Calculated properties

According to RPBE on r2SCAN geometries, Be on Ta's site in amorphous Ta50Si20N30 (mean over sites) (remark: not checked against measurements; a learned potential made the glass; some hops end in hardly any well; sites were chosen for an easy hop of the host's atom) has an Em into a neighbouring V_Ta of 0.65 eV.
According to RPBE on r2SCAN geometries, an Sb atom occupying an Ta site in amorphous Ta₅₀C₂₅N₂₅ (mean over sites) (remark: not checked against measurements; a learned potential made the glass; only 1 site gave a value; sites were chosen for an easy hop of the host's atom) has an Em into a neighbouring V_Ta of 0.61 eV.